First-principles data

gallium nitride, Li–S defect pair (Li_Ga–S_N), Q = 0, S = 1/2, point group ~Cs
functional: PBEsol on HSE06 geometries
total spin population on the Ga atoms: 0.01 electrons
total spin population on the Li atoms: 0.02 electrons
total spin population on the N atoms: 0.94 electrons
total spin population on the S atoms: 0.03 electrons

β-Ga2O3 [C2/m], Hg on Ga's site, charge 0, spin 1/2, on the Ga site with 6 O at a mean 2.00 Å, about C1 symmetry
functional: HSE06
total spin population on the Ga atoms: 0.00 electrons
total spin population on the Hg atoms: 0.26 electrons
total spin population on the O atoms: 0.74 electrons